DFT results

* SiGeCO6 (P2): revPBE (remark: doubtful: it includes the strain energy of another functional's geometry) mixing energy relative to Si₂GeO₆ and GeC₂O₆ in the C222 structure -21.43 meV per atom